fluorinated m-HfO$_2$(-111) slab with 18.3 F atoms per nm² of surface, C atom (bonded to H, N and 2 C; one of 2 alike) of intact adsorbed SiH3(NiPr2), coverage 0.76 per nm² / r2SCAN ΔSCF on r2SCAN+rVV10 geometries (remark: its lab check passed, but had no case like this; the surface is metastable, as it has a lower form; a bond of the surface opens) / C 1s binding energy (referenced to the vacuum level of the adsorbate-free surface, calibrated to one measured line) 291.37 eV
am-SiO$_2$ with a surface OH concentration of 4.1 per nm², C atom (in C6H16N2Zr; bonded to 2 H, N and C; one of 2 alike) of the adsorbed product of the step O-H* + O-Zr(NEtMe)3* → (O)2Zr(NEtMe)2* + HNEtMe (earlier: Zr(NEtMe)4 binds at O-H and loses NEtMe as HNEtMe), coverage 0.69 per nm² / r2SCAN ΔSCF on r2SCAN+rVV10 geometries (remark: its lab check passed, but had no case like this; one small patch, and a learned potential made the glass; the surface is metastable, as it has a lower form; the product may have lower forms) / C 1s binding energy (referenced to the vacuum level of the adsorbate-free surface, calibrated to one measured line) 291.00 eV